When a shorted capacitor of wurtzite Al0.67Sc0.33N (0001) between Ru-ended RuAl(001) electrodes (8 cation planes thick, ordered alloy with zigzag chains of the rarer cation, CsCl-type RuAl strained to fit the film, abrupt single-domain model, at the interface that the polarization points toward) is calculated with r2SCAN+rVV10 (remark: not checked against measurements; the electrode is strained by up to 5.5%), the distance from the film's outermost cations to the electrode's first plane is 1.93 Å, the buckling of the electrode's first plane is 0.31 Å, the Bader charge of the nearer half of the electrode is -4.49 e/nm², the mean Bader charge of the film's outermost N is -2.14 e and the greatest height of the film's N beyond its outermost cations is -0.37 Å.

We ran RPBE//rev-vdW-DF2 on SiHBr$_{2}$* → SiBr$_{2}$* + H* on Mo(111) (remark: not checked against measurements) and found that its reaction energy (each species adsorbed separately) is -0.34 eV.

We ran r2SCAN+rVV10 on initially unpassivated ruthenium (10$\bar{1}$0) surface with oxygen adsorbed to an areal density of 8.7 atoms/nm² (0.92 nm² cell) (remark: from a provisional projection; r2SCAN+rVV10's magnetism here may be an artefact) and found that its mean ICOHP of the intact back bonds to Ru before the modification (surface Ru bonded to 1 O of the added atoms) is -1.56 eV and its mean ICOHP of the intact back bonds to Ru after the modification (surface Ru bonded to 1 O of the added atoms) is -1.46 eV.

When the reaction PH2* → PH* + H* (decomposition of an adsorbed fragment; the group's H moves to a surface Si atom that is two bonds from its site, and its P atom bonds to a surface Si atom that is two bonds from its site) at the two atoms of one dimer (Si-PH2 and Si-H) on otherwise clean Si(001)-2×1, strained by −1.5% in its plane (2.29 nm² cell) is calculated with RPBE//r2SCAN+rVV10 (remark: r2SCAN+rVV10 missed its lab check on barriers; a bare dimer is flat rather than buckled in some state), the activation barrier is 1.02 eV and the reverse barrier is 1.08 eV.

When Nb on Ge's site in α-GeTe (R3m) (in the growth that favours it most, with chemical potentials relative to the elements of -1.75 eV for Nb and 0 eV for Ge) is calculated with r2SCAN+rVV10 with HSE06 band edges (remark: the defect may not keep this charge in a larger cell; not checked against measurements), the formation energy with Fermi level at valence band top (charge +3) is 1.80 eV and the formation energy with Fermi level at valence band top (charge -1) is 3.04 eV.

We ran hybrid DFT (HSE06) on substitutional Y on the Se site in freestanding 1T-PtSe$_{2}$ monolayer and found that its highest stable charge is 1 e and its lowest stable charge is -1 e.

When an isolated Mo adatom on Ta(110) with 25% Si in the top layer is calculated with RPBE (remark: not checked against measurements; the added element's arrangement is assumed), the hopping diffusion barrier in the easiest direction is 1.569 eV and the barrier for exchange with a surface atom is 0.629 eV.

We ran DFT (r2SCAN) on Er on Si's site in zinc-blende GeSi (F-43m) (ordered model, charge +1, Er relaxed off the site) (remark: rough, as its electronic state depends on the k-points; sensitive to a small gap between the defect's levels) and found that its on-site force constant of Er (softest direction) is 4.5 eV/Å², its on-site force constant of Er (intermediate direction) is 6.9 eV/Å² and its on-site force constant of Er (stiffest direction) is 14.3 eV/Å².